Calculated properties

4H-silicon carbide in No. 186, V_C-Mg_Si complex, 4H polytype, charge -1, spin 1/2, on the hexagonal site of C and the quasi-cubic site of Si, about Cs symmetry, nucleus: Si with 3 C at 1.87 to 1.91 Å, 3.2 Å from the atom with the most spin, mean of 2 alike by r2SCAN on HSE06 geometries -> Voronoi spin population of the atom 0.096 electrons
diamond cubic silicon in No. 227, Ga_Si-Al_Si complex, charge -1, spin 1/2, about C3v symmetry, nucleus: Si with 4 Si at 2.35 to 2.36 Å, 5.83 Å from the atom with the most spin, mean of 3 alike by HSE06 hybrid DFT -> Voronoi spin population of the atom 0.013 electrons, s-projected spin magnetization within the atom's PAW sphere 0.001 electrons, atomic p spin population ρp (PAW sphere) 0.005 electrons